We ran rev-vdW-DF2 on NiCp2 adsorbed on bare W(110) (undissociated, 0.88 molecules/nm²) (remark: partly dissociated, with a bond stretched by over 18%) and found that its shortest Ni(adsorbate)-W(surface) bond length is 2.40 Å.